ScRh2CoB (space group P4/mmm); HSE06; density of states within about 0.4 eV of the Fermi level: 0.286 states/eV per atom; spin polarisation near the Fermi level: -23.32 %; largest spin moment on one atom: 1.766 μB
In₅GaP₆ (indium gallium phosphide) (space group C2); PBEsol; bulk modulus: 69 GPa
Y₂ScGe₂ (yttrium scandium germanide) (space group P4/mbm), (100) face, 7.3 Å thick; LDA (remark: doubtful: it includes the strain energy of another functional's geometry); surface energy: 1.74 J/m²
gadolinium disulfide (GdS₂) (space group P2₁/c), (001) face, 3.9 Å thick; HISS; electron affinity: 3.31 eV
Fe4NiGa2 (space group C2/m); PBEsol; magnetic moment: 1.18 μB per atom
NiFe₂Se₄ (nickel iron selenide) (space group C2/m), (110) face, 9.9 Å thick; PBEsol; magnetic moment: 0.33 μB per atom
ScTiSnN (scandium titanium tin nitride) (space group P6₃mc); HSEsol; calculated band gap: 0.00 eV
Sr-Hf-Ir-Al compound SrHfIr₂Al (space group I4̄m2); PBEsol; lowest optical phonon at the zone centre (negative if imaginary): 103.7 cm⁻¹